Computed values

When IrVO4 (P-421m) is calculated with r²SCAN, the largest atom-resolved magnetic moment is 0.44 μB, the net magnetization is 0.00 T, the absolute value of the spin polarization at EF is 97 % and the energy of the lowest non-ferromagnetic order relative to the ferromagnetic state is -32 meV per magnetic atom.